Task: estimate the r²SCAN result for Mo₂CAl (space group P-6m2, No. 187).
Answer: Debye temperature derived from elastic moduli 577.7 K